Calculated properties

## Cu–Pt pair (neutral atoms, isolated), best candidate found for the electronic ground state
scalar-relativistic r2SCAN results
energy of the next electron configuration found above the lowest (1.8 Å apart): 0.26 eV
energy of the next electron configuration found above the lowest (2 Å apart): 0.15 eV
energy of the next electron configuration found above the lowest (2.2 Å apart): 0.08 eV

## InGaZnO$_4$ in a low-density amorphous state at 5.24 g/cm³, In atom (bonded to 5 O; 2.72 Å from the defect) at an O vacancy holding two H (charge +2; as one H on metal and a hydroxyl; the missing O was bonded to 2 In and 2 Zn; nearest metals Zn at 1.9 Å, Zn at 2.0 Å, In at 2.3 Å, In at 2.7 Å and Ga at 3.5 Å)
r2SCAN results
remark: not checked against measurements; a learned potential made the glass; without the cell's charged background, about 0.2 eV higher per unit of positive charge; with the core hole its sign may differ
initial-state In 1s binding-energy shift (relative to its element's mean in the defect-free film): 0.29 eV
initial-state In 1s binding-energy shift (relative to the same atom without the defect): -0.24 eV

## trigonal silica (P3$_1$21), α-quartz phase, tensile loading in the [10$\bar{1}$0] direction, remaining stresses relaxed to zero
r2SCAN results
remark: past the peak, where the crystal may have given way
transverse strain (perpendicular to the load and to [-12-10], at 45% tensile strain): -21.1 %

## the aqueous oxidation of the Si-Si bond of Si(OH)2F-SiH3 (a cluster model of silicon) by H2O2, 3 further explicit waters, etchant at 1 mol/L, multistep oxidation
DLPNO-CCSD(T)/CBS//B3LYP-D4 plus ωB97M-V/SMD solvation results
remark: this method missed its lab check; in ωB97M-V/SMD it lies below a neighboring minimum, so is no barrier from that side
Gibbs energy of the first transition state relative to the separated reactants (Si-O forms and H transfer, 25 °C): 56.8 kJ/mol

## reaction Rh(acac)(cod)* + O* → Rh(cod)* + CH3C(O)2CHC(CH3)O* on Rh(111), acac: acetylacetonate, cod: 1,5-cyclooctadiene
harmonic transition-state theory on RPBE//rev-vdW-DF2 results
remark: the saddle is only one stage's, and another may be higher; DFT didn't follow the whole path
log10 of the forward rate constant in s⁻¹ (200 °C, per site at unit coverages): 0.8
log10 of the forward rate constant in s⁻¹ (300 °C, per site at unit coverages): 2.9
log10 of the forward rate constant in s⁻¹ (400 °C, per site at unit coverages): 4.5
log10 of the backward rate constant in s⁻¹ (300 °C, per site at unit coverages): 4.3

## Hf$_{0.5}$Zr$_{0.5}$O$_2$:La,Sc (P21/c monoclinic), La on 3.12% and Sc on 3.12% of cation sites, compensating vacancies on 1.56% of O sites, zero pressure, one Hf$_{15}$Zr$_{15}$LaScO$_{63}$ SQS
HSE06 on r2SCAN+rVV10 geometries results
remark: not checked against measurements
highest filled level relative to the polar Pca21 phase's (aligned at the anions): 0.03 eV
lowest empty level relative to the polar Pca21 phase's (aligned at the anions): 0.13 eV

## Ni(CH$_2$CHCH$_2$)$_2$/SiCl$_4$/H$_2$ thermal ALD of NiSi (dosed in that order) on Ni/Si-terminated NiSi(111), doses: 10 Pa for 2 s then 100 Pa for 10 s then 100 Pa for 10 s, with 5 s purges
a mean-field microkinetic model on RPBE//rev-vdW-DF2 (worse than guessing on published processes) results
remark: this model missed its lab check; growth from the precursor alone may be false; the model has no sink for the precursor's carbon, so any that stays limits growth; no growth of NiSi; that may be false, as this functional puts deposition too far uphill
net Ni growth per cycle (100 °C): 0.00 atoms/nm²
net Si growth per cycle (100 °C): 0.00 atoms/nm²

## Li and Nb co-doped wurtzite GaN (12.5% and 12.5% of cation sites, respectively), zero pressure, single Ga$_{36}$Li$_6$Nb$_6$N$_{48}$ SQS realization, uniform (no nucleation or domain walls) switching through the layered hexagonal structure
r2SCAN+rVV10 results
volume per cation site (at the transition state): 22.68 Å³
c/a ratio (at the transition state): 1.398
theoretical band gap (at the transition state): 0.37 eV

## the gas-phase reaction Al(Me-amd)(CH3)2 → Al(CH3NC(CH3)NCH2)(CH3)2 + H, Me-amd: N,N'-dimethylacetamidinate
a collision-limit estimate on CCSD(T)//PBE0-D3(BJ) with Lindemann falloff results
remark: not checked against measurements
log10 of an upper bound on the rate constant in s⁻¹ (300 °C, in 100 Pa of N2): -17.1

## La–Hg pair (neutral atoms, isolated), lowest state identified, negative values mean the mercury end is negative
scalar-relativistic r2SCAN results
dipole moment (2.6 Å apart): -1.29 D
dipole moment (2.8 Å apart): -1.17 D
dipole moment (3 Å apart): -1.14 D

## w-aluminum nitride, Ge replacing N ($\mathrm{Ge_{N}}$), overall spin moment 1 μB when the defect charge is +4, 2 μB when it is +3
HSE06 results
remark: one charge is never the lowest (negative U); an unsure charge correction; such barriers missed their lab check, and real ones can be far lower
Marcus capture barrier (electron capture at charge +4): 2.15 eV
classical capture barrier from the configuration-coordinate curves (hole capture at charge +3): 0.02 eV
Marcus capture barrier (hole capture at charge +3): 0.08 eV

## monoclinic HZO (Pc), Si-O pair ($\mathrm{Si_{Hf}}$–$\mathrm{O_{i}}$), polar orthorhombic polymorph, Hf/Zr ordered in alternate (001) layers, net charge -2, O sites with coordination shells [2 × Hf at 2.04–2.13 Å + 1 × Zr at 2.17 Å] and [2 × Zr at 2.03–2.16 Å + 1 × Hf at 2.13 Å]
r2SCAN results
Bader charge of O (one atom 4.0 Å from the defect's centre): -1.28 e
Bader charge of O (mean over 2 atoms 4.1 Å from the defect's centre): -1.31 e
Bader charge of Hf (one atom 4.6 Å from the defect's centre): 2.65 e
Bader charge of O (one atom 4.7 Å from the defect's centre): -1.30 e
Bader charge of Zr (one atom 5.0 Å from the defect's centre): 2.65 e

## wurtzite ZnO containing 16.7 at.% magnesium relative to total cations, (0001) film, -2% biaxial strain, one Zn$_{40}$Mg$_8$O$_{48}$ SQS, single-domain
PBEsol results
remark: not checked against measurements
elastic constant C11: 204 GPa
elastic constant C12: 128 GPa
elastic constant C13: 114 GPa
elastic constant C33: 245 GPa
elastic constant C44: 33 GPa

## clean Mo(110), reaction MoO2Br2 → MoO2Br* + Br* at a full inhibitor layer of (dimethylamino)trimethylsilane (bound by SiMe3(NMe2) → SiC5H14N* + ½ H2; 2.0 per nm²), 1.54 nm² surface unit cell
optB88-vdW//r2SCAN+rVV10 results
remark: not checked against measurements; its electronic state is in doubt; other bonds change too; the inhibitors move aside, over an unknown barrier
transition-state energy (relative to the separated reactants): -3.83 eV
activation barrier (from the adsorbed state): 0.68 eV

## the aqueous cleavage of the Si-O bond of Si(OSiH3)(OH)2-OSiH3 (a cluster model of SiO2) by water (helped by H2PO4⁻), 3 further explicit waters, etchant at 1 mol/L, associative path
ωB97M-V/C-PCM//B3LYP-D4 results
remark: this method missed its lab check
Gibbs energy barrier at 25 °C (largest rise from the reactants or any minimum reached first): 58.8 kJ/mol
log10 of the Eyring rate per bond in s⁻¹ (25 °C, 1 mol/L of etchant): 2.5

## *CH$_3$CH$_2$CH$_2$CH$_2$ → *CH$_3$CH$_2$CH$_2$CH + *H on NbSi$_2$(10$\bar{1}$2) (Si-terminated)
optB88-vdW//rev-vdW-DF2 results
remark: the same calculation in rev-vdW-DF2 missed its lab check; the barrier may be too low, as DFT didn't follow the whole path
activation barrier from the adsorbed reactant: 0.92 eV

## bcc Mo(110) / Zr-terminated P6/mmm Zr4Al3(10-10) junction, bottom → top, 12:3 surface cells, ε$_{max}$ = 2.9%, close-packed rows ∥
LAK + Landauer transport results
remark: the same calculation in r2SCAN missed its lab check on sharp joins of pure metals; an idealized interface
specific resistance: 4.12 fΩ m²
mean electron reflection probability (incident from the lower Mo): 85.1 %
mean electron reflection probability (incident from the upper Zr4Al3): 49.3 %
Landauer conductance per area: 0.1631 ×10¹⁵ S/m²

## cubic IrAl (Pm$\bar{3}$m), self-supporting film (orientation (111), thickness 0.43 nm), 5-atomic-layer slab with two Al-terminated surfaces
r2SCAN results
relaxed interlayer spacing (layers 1 and 2 from the top): 0.742 Å
relaxed interlayer spacing (layers 2 and 3 from the top): 0.877 Å
relaxed interlayer spacing (layers 3 and 4 from the top): 0.877 Å

## gaseous BCl2(NH2), name: aminodichloroborane
ωB97M-V without VV10//ωB97X-D3(BJ) results
remark: not checked against measurements
mean static electronic polarizability: 7.66 Å³

## reactant complex of the gas-phase ligand exchange Al(CH3CH(CH3)O)(CH3)2 + SiH3N(CH3)2 → Al(N(CH3)2)(CH3)2 + SiH3OCH(CH3)2, singlet state
PBE0-D3(BJ)//ωB97X-D3(BJ) results
remark: not checked against measurements
enthalpy at 298 K relative to the separated reactants: -108.4 kJ/mol

## aqueous conversion of [Ca(OH)2(H2O)6] (distorted dodecahedral, singlet) to [Ca(OH)2(H2O)5] (capped trigonal prismatic, singlet), balanced with H2O(l)
LC-ωPBE-D3(BJ)/SMD//B3LYP-D4 with no outer waters results
remark: not checked against measurements
standard Gibbs energy change at 25 °C: -3.0 kJ/mol

## P21/c monoclinic phase of HfO$_2$ with Sm dopants at 12.5% of cation sites and charge-neutralizing O vacancies at 3.12% of sites, zero pressure, one Hf$_{28}$Sm$_4$O$_{62}$ SQS
PBEsol results
remark: not checked against measurements
mean optical permittivity: 4.85

## silicon-I, S-N pair ($\mathrm{S_{Si}}$–$\mathrm{N_{i}}$), overall spin moment 0 μB when the defect charge is +1, 1 μB when it is 0
DD-r2SCAN results
remark: depends on the cell's size; from an extrapolated curve; such barriers missed their lab check, and real ones can be far lower
classical capture barrier from the configuration-coordinate curves (electron capture at charge +1): 0.06 eV

## 4H-SiC (P63mc), N on C's site next to a vacancy of Si, 4H polytype, charge -2, spin 1/2, on the hexagonal site of C and the quasi-cubic site of Si, about C1 symmetry, nucleus: C with 4 Si at 1.87 to 1.90 Å, 2.91 Å from the atom with the most spin
DD-PBE0 on HSE06 geometries results
isotropic ¹³C hyperfine coupling a: 15.8 MHz
axial ¹³C hyperfine coupling b (A∥ = a + 2b): 4.22 MHz
net spin on the atom (in its Voronoi cell): 0.038 electrons